First-principles data

K4ICl3 [Pm-3m, no. 221] was studied in LDA, where its longitudinal sound speed in the polycrystalline material equals 3.631 km/s, its aggregate shear-wave velocity VS equals 1.970 km/s and its Debye temperature derived from elastic moduli equals 207.0 K.